Computed values

Q: What does HSE06 give for an Y substitutional on Hf neighboring a Zr substitutional on Hf (Y_Hf–Zr_Hf) in ferroelectric orthorhombic hafnium oxide (charge 0, spin 1/2, about C1 symmetry, nucleus: Hf with 7 O at 2.08 to 2.21 Å, 2.13 Å from the atom with the most spin) (remark: the electron may be partly the host's own; the isotropic part lacks core polarization)?
A: The Hf-177 isotropic HFCC is -16.5 MHz and the dipolar ¹⁷⁷Hf hyperfine coupling constant T (A∥ = a_iso + 2T) is -0.55 MHz.